AlN [P6_3mc, No. 186], Ti_Al at a perfect a-type screw dislocation in the basal plane, Burgers vector 1/3⟨11-20⟩, line along ⟨11-20⟩, core structure: shuffle set, in the middle of a six-membered ring, one defect per 12.4 Å of line by DFT-r2SCAN => shortest interatomic distance from Ti in the bulk crystal (charge state +1) 1.92 angstrom, Löwdin partial charge of Ti in the bulk for the +1 charge state 1.33 e